Calculated properties

formula; space group; case; method; remark; result
tin dioxide (SnO2); P42/mnm; rutile-type structure, shear on (001) along [010], other stresses relaxed; DFT (r2SCAN); -; "shortest interatomic distance d(Sn–O) at the highest stress for pairs that were neighbours before straining 2 Å; maximum Sn–O bond length at peak stress (bonds as defined in the unstrained crystal) 2.22 Å"
amorphous In-Ga-Zn oxide (In:Ga:Zn = 1:4:1); -; Ga atom (bonded to 4 O at 1.81 to 1.87 Å) (the 3rd highest in coupling of 3 such), defect-free, quenched sample 6; DFT (r2SCAN); "such values missed their lab check; a learned potential made the glass"; "gallium-71 quadrupolar coupling C_Q -12.3 MHz; quadrupolar asymmetry parameter ηQ 0.88"